[TASK] barium magnesium oxide Ba2MgO3 [P-3m1]: calculated energy difference ΔE_g between the smallest direct and fundamental band gaps in TASK = 0.18 eV
[TASK] Zn(C3H2O2N3)(HCO2) [Pca21]: calculated energy difference ΔE_g between the smallest direct and fundamental band gaps in TASK = 0.00 eV